{"compound": "Co6BSi2", "space_group": "P-62m", "system": "neutral V_Si, 27-atom simulation cell, with respect to the elemental phases", "method": "r2SCAN+rVV10", "formation energy [eV]": 2.22}
{"compound": "FeCoPt2", "space_group": "I4/mmm", "system": "neutral V_Fe, 32-atom simulation cell, with respect to the elemental phases", "method": "PET-OMat-S (machine-learned potential)", "formation energy [eV]": 1.68}
{"compound": "ordered Sn0.125Si0.375Ge0.5", "space_group": "Fmm2", "system": "neutral Sn_Ge (site 4 of 4), 32-atom simulation cell, with respect to the elemental phases", "method": "DFT-PBEsol", "formation energy [eV]": 0.48}
{"compound": "MnCo4In", "space_group": "F-43m", "system": "neutral V_In, 24-atom simulation cell, with respect to the elemental phases", "method": "DFT (r2SCAN)", "formation energy [eV]": 2.53}
{"compound": "ScTaFe4", "space_group": "F-43m", "system": "neutral V_Ta, 24-atom simulation cell, with respect to the elemental phases", "method": "MACE-MPA-0 (machine-learned potential)", "formation energy [eV]": 2.53}
{"compound": "Hf4ZrCN4", "space_group": "I4mm", "system": "neutral V_C, 50-atom simulation cell, with respect to the elemental phases", "method": "PET-MAD-S 1.6 (machine-learned potential)", "formation energy [eV]": 2.03}
{"compound": "Sr2MgAg4Ga3", "space_group": "P-4m2", "system": "neutral Ga interstitial, 30-atom cell, from the pure elements", "method": "hybrid DFT (HSE06)", "remark": "doubtful: it includes the strain energy of another functional's geometry", "formation energy [eV]": 0.98}
{"compound": "La3Ti4O12", "space_group": "Amm2", "system": "neutral V_La (site 1 of 3), 38-atom simulation cell, with respect to the elemental phases", "method": "r2SCAN+D3(BJ)", "formation energy [eV]": 8.01}
{"compound": "MgAu6", "space_group": "P4/mmm", "system": "neutral V_Au (8-fold site), supercell of 28 atoms, under magnesium-rich conditions", "method": "DFT-PBEsol", "formation energy [eV]": 0.73}
{"compound": "ordered SrS0.2Se0.8", "space_group": "I4/mmm", "system": "neutral V_Se (site 1 of 2), 30-atom simulation cell, with respect to the elemental phases", "method": "DFT-PBEsol", "formation energy [eV]": 4.58}
{"compound": "MgLaCu2Si2", "space_group": "C2/m", "system": "neutral V_Mg, 24-atom simulation cell, with respect to the elemental phases", "method": "DFT (r2SCAN)", "formation energy [eV]": 1.91}
{"compound": "YPt2Zn", "space_group": "P4/mmm", "system": "neutral Pt_Y, 32-atom simulation cell, with respect to the elemental phases", "method": "OFR2", "remark": "doubtful: it includes the strain energy of another functional's geometry", "formation energy [eV]": 2.70}
{"compound": "Ga2Al2P3Sb", "space_group": "C2", "system": "neutral P_Al, 32-atom simulation cell, with respect to the elemental phases", "method": "hybrid DFT (HSE06)", "remark": "doubtful: it includes the strain energy of another functional's geometry", "formation energy [eV]": 3.11}
{"compound": "Nb5In", "space_group": "P4/mmm", "system": "neutral V_Nb (next to 14 Nb), supercell of 24 atoms, under indium-rich conditions", "method": "mBEEF", "remark": "doubtful: it includes the strain energy of another functional's geometry", "formation energy [eV]": 4.00}
{"compound": "Ba3Mg2In7", "space_group": "C2/m", "system": "neutral V_In (6-fold site), 36-atom simulation cell, with respect to the elemental phases", "method": "hybrid DFT (HSE06)", "remark": "doubtful: it includes the strain energy of another functional's geometry", "formation energy [eV]": 1.26}
{"compound": "LaPdSn", "space_group": "P31m", "system": "neutral Pd_Sn, 27-atom simulation cell, with respect to the elemental phases", "method": "hybrid DFT (HSE06)", "remark": "doubtful: it includes the strain energy of another functional's geometry", "formation energy [eV]": 0.76}